{"compound": "Cd4SSe3", "space_group": "R3m", "system": "-1% biaxial strain in the (0001) plane", "method": "Stillinger-Weber (force field)", "energy relative to the unstrained cell [meV/atom]": 2.041, "mean in-plane stress, positive in tension [GPa]": -1.230}
{"compound": "Al2 B2 Ga1 P5", "space_group": "#8", "system": "uniaxially strained by +1.5% along [010]", "method": "vdW-DF3-opt1", "energy relative to the unstrained cell [meV/atom]": 1.900, "uniaxial stress, positive in tension [GPa]": 2.499}
{"compound": "Ag3 As1 Se4", "space_group": "#215", "system": "-1.6% (111) biaxial strain", "method": "PET-OMAD-S (machine-learned potential)", "energy relative to the unstrained cell [meV/atom]": 2.792, "mean in-plane stress, positive in tension [GPa]": -1.068}
{"compound": "Al1 Ga1 Mg3 Se6", "space_group": "#160", "system": "uniaxially strained by +3% along [1-100]", "method": "PET-OMAD-S+D3(BJ) (machine-learned potential)", "energy relative to the unstrained cell [meV/atom]": 2.791, "uniaxial stress, positive in tension [GPa]": 1.315}
{"compound": "Ca1 Cd1 S4 Zn2", "space_group": "#38", "system": "uniaxially strained by +0.75% along [100]", "method": "PET-MAD-S 1.6 (machine-learned potential)", "energy relative to the unstrained cell [meV/atom]": 0.244, "uniaxial stress, positive in tension [GPa]": 0.440}
{"compound": "Sn2Ge3C", "space_group": "P3m1", "system": "+2.4% biaxial strain in the (10-10) plane", "method": "HISS", "energy relative to the unstrained cell [meV/atom]": 14.10, "mean in-plane stress, positive in tension [GPa]": 4.188}
{"compound": "Fe3Si", "space_group": "Fm-3m", "system": "-3.6% uniaxial strain along [110]", "method": "HSE06 hybrid DFT", "remark": "doubtful: the reference from which the result counts may be unsound", "energy relative to the unstrained cell [meV/atom]": -54.73, "uniaxial stress, positive in tension [GPa]": 5.324}
{"compound": "ordered Si0.4375Ge0.5625", "space_group": "#156", "system": "+2.4% [0001] uniaxial strain, lateral dimensions fixed", "method": "DFT (PBEsol)", "energy relative to the unstrained cell [meV/atom]": 6.885, "uniaxial stress, positive in tension [GPa]": 4.197}